[GGA-PBE] LaSO in Cmce, (1 1 0)-oriented surface, 5.4 Å thick film: electron affinity χ = 1.8 eV
[LDA] BN in P-6m2, sheet, 2 layers (remark: doubtful): electron affinity χ = 1.8 eV [experiment: BN (cubic, F-43m): electron affinity -0.3 eV]
[r2SCAN+D3(BJ)] In₆TeSe₂S₃ in Cm, two-dimensional structure, thickness of 2 layers (remark: doubtful): electron affinity χ = 4.8 eV
[GGA-PBE] PbNa₆O₅ in I4mm, (1 0 0)-oriented surface, 7.8 Å thick film: electron affinity χ = 3.5 eV